Calculated properties

compound; symmetry; functional; proportion of the positive thermal expansion contribution cancelled by negative-Grüneisen phonons at 300 K in PBEsol [%]
orthorhombic InNaK₂As₂; No. 72; DFT (PBEsol); 0.0